DFT results

## Cu2Ga3 (space group P-3m1), +0.75% uniaxial strain along [0001]
r²SCAN results
volume: 15 Å³ per atom

## Hf$_{2}$N$_{3}$Y (space group I4/mmm)
optB88-vdW results
volume: 13 Å³ per atom